When a Zn atom (bonded to 5 O; 3.62 Å from the defect) at an O vacancy holding two H (charge 0; as two H on metals; the missing O was bonded to 3 In and 1 Ga; nearest metals Ga at 1.7 Å, In at 2.1 Å, In at 2.3 Å, In at 2.6 Å and Zn at 3.4 Å) in a-InGaZnO4 is calculated with DFT (r2SCAN) (remark: not checked against measurements; a learned potential made the glass; with the core hole its sign may differ), the initial-state Zn 1s binding-energy shift (relative to its element's mean in the defect-free film) is 0.19 eV and the initial-state Zn 1s binding-energy shift (relative to the same atom without the defect) is 0.26 eV.